DFT results

Co(CH2CHCH2)(CO)3 adsorbed on Co/Si-terminated CoSi(100) precovered with 2.6 CH2CHCH2 per nm², 1.56 nm² cell
functional: rev-vdW-DF2
largest C-C bond length inside the adsorbate: 1.46 Å
longest C-O bond length in the adsorbate: 1.28 Å